crystal & space group & functional & result \\
\hline
titanium molybdenum boride (Ti3MoB4) & Pm, #6 & DFT-r2SCAN & formation energy -0.9 eV/atom \\
magnesium tin vanadium fluoride (MgSnVF6) & P-31c, #163 & r2SCAN+U shifted to the HSE06 gap & absorption threshold for vertical transitions at α = 1 μm⁻¹ 3.36 eV; computed onset energy in excess of the band gap Eg 0.27 eV; absorption threshold for vertical transitions at α = 10 μm⁻¹ 5.84 eV; direct absorption coefficient at 589 nm 0.00 per μm; limiting efficiency of a 0.5-micrometre-thick solar cell based on the direct absorption spectrum 1.8 % \\